First-principles data

| formula | space group | system | theory | remark | result |
|---|---|---|---|---|---|
| hexagonal CdS | - | substitutional Sb impurity at the S site, on 1 of 18 sublattice sites | DFT-PBEsol | doubtful | M_tot per cell 0.997 μ_B |
| NbMoAs4 | C2/m, No. 12 | - | DFT-PBE | - | ΔHf -0.18 eV atom⁻¹ |